[r2SCAN+rVV10] amorphous SiO2 with 4.1 F per nm², etch step (*O)SiF3 + COF2(g) → *OCOF + SiF4(g) (COF2 breaking the last Si-O back bond; once the site has reacted with 1 HF), at the Si that starts bonded to F at 1.56, F at 1.57, F at 1.57 and O at 1.61 Å, whose 1.61 Å bond breaks, 1.45 nm² cell (remark: not checked against measurements; one patch of a glass that a learned potential made; one site of one small amorphous model; the surface is metastable, as it has a lower form): ΔE_ads prior to reaction (< 0 when bound) = -0.29 eV, relative energy of the separated products (separated reactants = 0) = -0.28 eV, rxn energy (sep. reactants → sep. products, best site found) = -0.41 eV, final-state energy relative to the separated reactants (products still adsorbed) = -0.70 eV, energy required to desorb the volatile reaction product = 0.43 eV
[r2SCAN with semicore states] amorphous InGaZnO4 (cooled at 3 K/ps), Zn atom (bonded to 4 O at 1.90 to 2.08 Å), defect-free, quenched sample 7 (remark: such values missed their lab check; a learned potential made the glass): nuclear quadrupole coupling constant C_Q of ⁶⁷Zn = -24.8 MHz